First-principles data

Crystal	Space group	experiment	Theory	Calculated band gap [eV]
NaCrGe2Cl8	P-1	-	HSE	2.99
YZn3	Pmmn	-	r²SCAN	0.00
Sr2CaS3	Immm	-	HSE	3.41
magnesium selenide	I4/m	MgSe (zinc blende, F-43m): band gap 4.05 eV (300 K)	HSE	3.75